According to PBEsol, the Sr-Al compound SrAl6 in P4_2/mnm has a ΔH_f of -0.10 eV/atom.